Computed values

Compound, Space group, Functional, Formation energy [eV per atom]
O3N2H6S4, P1, r²SCAN+D4, -0.49
Tl2PtF6, Fm-3m, r2SCAN meta-GGA, -1.85
Mo4NiP, P4/mcc, r2SCAN meta-GGA, -0.18
(C2HN3Cl2)(Cl2), P-1, r²SCAN+D4, -0.05
HgPt2I6, P-1, r²SCAN+rVV10, -0.19
CsCu2VS4, Ama2, GGA-PBE, -0.87
Cs2CrO3, Cmcm, r²SCAN+U, -1.95
Mn2CrNbO6, R3, r2SCAN meta-GGA, -2.42
K2Ba2OTe2, I4/mmm, HSE06 hybrid DFT, -1.77
tricobalt tellurate, R3, r2SCAN meta-GGA, -1.14
Gd2SeBr2, R-3m, r²SCAN+rVV10, -2.00
RaIBr, F-43m, r²SCAN+rVV10, -2.23